Formula & Space group & System & Functional & Formation energy [eV per atom] \\
\hline
FePW & P$\bar{6}$2m & - & DFT-r2SCAN & -0.3 \\
AlCo$_2$U$_2$ & P4/mbm & - & DFT-r2SCAN & -0.1 \\
I$_7$ScTe & R$\bar{3}$ & - & r2SCAN+rVV10 & -0.7 \\
Co$_7$Ge & C2/m & - & DFT-r2SCAN & 0.0 \\
BiPTa$_7$ & Cm & - & r2SCAN+rVV10 & -0.3 \\
ordered Zr$_{0.5}$Ti$_{0.5}$F$_3$ & Fm$\bar{3}$m & - & r2SCAN+U & -3.8 \\
B$_2$Ba$_3$Se$_6$ & R$\bar{3}$c & - & DFT-r2SCAN & -1.4 \\
BiCuInSe4 & I-4m2 & - & r2SCAN+rVV10 & -0.2 \\
Ca$_4$MgO$_5$ & R$\bar{3}$m & - & r2SCAN+U & -3.2 \\
scandium aluminate (ScAlO$_3$) & P6$_3$/mmc & - & r2SCAN+U & -3.6 \\
Al$_2$HfSe$_5$ & P$\bar{3}$m1 & - & r2SCAN+rVV10 & -1.1 \\
O$_7$P$_2$V & Pbca & - & r2SCAN+U & -2.4 \\
NiB3 & P-1 & - & DFT-r2SCAN & 0.0 \\
Au$_2$S$_4$Sn & P$\bar{1}$ & no spin & r2SCAN+rVV10 & -0.2 \\
B$_2$NTi$_4$ & P2$_1$/m & - & DFT-r2SCAN & -1.1 \\
Ba$_3$CS & Pnma & - & DFT-r2SCAN & -0.6 \\
B$_2$BeO$_4$ & R$\bar{3}$ & - & DFT-PBEsol & -2.6 \\
As$_3$RhZn$_3$ & P1 & - & r2SCAN+rVV10 & -0.3 \\
FeMn & P4/mmm & - & DFT-r2SCAN & 0.1 \\
AgFeNiO$_5$Sn & Pca2$_1$ & - & r2SCAN+U & -1.4 \\
stannite-type Cu$_2$SiTe$_4$Zn & - & - & r2SCAN+rVV10 & -0.2 \\
O$_4$TaTi & I4$_1$/a & - & r2SCAN+U & -3.2 \\
AlBCo & Pmmm & - & DFT-r2SCAN & -0.3 \\
Ca$_2$Mn$_2$P$_3$H & Cmcm & - & DFT-r2SCAN & -0.9 \\
NiCu4P2 & R-3m & - & r2SCAN+rVV10 & -0.1 \\
Sr3ZrO5 & P21 & - & DFT-r2SCAN & -3.2 \\
SnVF4 & P21/c & - & r2SCAN+U+rVV10 & -2.7 \\
HfTiFe3Ga & R3m & - & DFT-r2SCAN & -0.3 \\
Mn7Ir4Pt & P-4m2 & - & DFT-r2SCAN & -0.4 \\
ordered ZnZr$_{0.5}$Ti$_{0.5}$Te$_3$ & Pm & - & r2SCAN+rVV10 & -0.7 \\
MgRu$_3$Sb$_3$ & Pm & - & r2SCAN+rVV10 & -0.2 \\
Ta$_3$Te$_5$ & C2/m & - & r2SCAN+rVV10 & -0.4 \\